First-principles data

r2SCAN run on tetragonal CdPt₅P (P4/mmm, #123) finished: reflectance (450 nm) = 61 %, reflectance (550 nm) = 62 %, reflectance (633 nm) = 61 %, reflectance (650 nm) = 60 %
r2SCAN run on tetragonal Co₉MoTa₂ (P4/mmm, #123) finished: reflectance (450 nm) = 65 %, reflectance (550 nm) = 66 %, reflectance (633 nm) = 65 %, reflectance (650 nm) = 65 %
r2SCAN run on tetragonal ZnIr₄La₂P₃ (P4̄m2, #115) finished: reflectance (450 nm) = 45 %, reflectance (550 nm) = 46 %, reflectance (633 nm) = 48 %, reflectance (650 nm) = 48 %
r2SCAN run on Mg5PtAg4 (P4/mmm) finished: reflectance (450 nm) = 77 %, reflectance (550 nm) = 70 %, reflectance (633 nm) = 74 %, reflectance (650 nm) = 75 %